rev-vdW-DF2 run on (111) face of bare platinum, ordered monolayer of the thiol C18H38S (R-SH → RS* + ½ H2, R = octadecyl), 4.28 molecules per nm², 2 per cell (remark: this kind of calculation missed its lab check) finished: molecular layer thickness, taken as the vertical distance from the uncoated surface's top atom to the layer's top atom, H not counted = 19.2 angstrom
one-shot HSE06 on r2SCAN+rVV10 orbitals and geometries run on a free-standing (111) film of 2 cation layers cut from polar orthorhombic (Pca21) Hf0.5Zr0.5O2, polar axis c, Hf and Zr in alternate planes, with 1 × (F⁻ added on the positive face and O replaced by F on the negative face) per 45 Å² cell (remark: not checked against measurements) finished: surface formation energy (mean of both faces, relative to the crystal and free HF and H2O at 0 K) = 0.7 J/m², energy with respect to the bulk monoclinic (P21/c) phase and isolated HF and H2O molecules at 0 K = 582.1 meV per cation, relative energy of the parent bulk polymorph, referenced to bulk monoclinic P21/c = 66.1 meV per cation, energy of reaction of HF with the clean slab to give surface charges and H2O, per charge pair (negative if downhill) = -2.606 eV, ionisation potential shift relative to the clean slab (measured from the bulk valence band maximum, averaged over the two faces) = 0.29 eV
LAK ΔSCF on r2SCAN geometries run on amorphous indium gallium oxide with an atomic In:Ga ratio of 1:1, In atom (with a share of the trapped electrons; neighbours O at 2.15 and 2.26 Å; nearest metal Ga at 2.87 Å; 3.63 Å from the defect) at an O vacancy holding one H (charge -1; as H on metal; the missing O was bonded to 3 In; nearest metals In at 1.6 Å, In at 2.1 Å, Ga at 3.1 Å, In at 3.5 Å and In at 3.6 Å) (remark: not checked against measurements; a learned potential made the glass; it may ionize in a larger cell; metals trap two of the electrons, and in HSE06 such forms are almost never as stable as charge +1; without the cell's charged background, about 0.2 eV higher per unit of positive charge) finished: XPS chemical shift ΔEb of the In 3d level relative to its mean in the defect-free film = -0.77 eV
optB88-vdW//r2SCAN+rVV10 run on a-Al2O3 with a surface OH coverage of 7.2 per nm², reaction AcOH → OAc* + H* (by O-H scission; AcOH = acetic acid), 1.11 nm² cell (remark: r2SCAN+rVV10 missed its lab check on barriers; includes a surface proton's move; one patch of a glass that a learned potential made; the slab has a lower form) finished: energy barrier with respect to the adsorbed state = 0.32 eV